DFT results

Compound; Symmetry; Method; Result
CoFe3Sb2(PO4)6; R3; r2SCAN+U; "in-plane (ab) hole effective mass 5.3 m₀; hole effective mass along c 5.9 m₀"
perovskite terbium manganite; -; r2SCAN+U; "depth of the other spin channel's band edge below the valence band maximum 1.71 eV; CBM offset between the two spin channels 1.91 eV"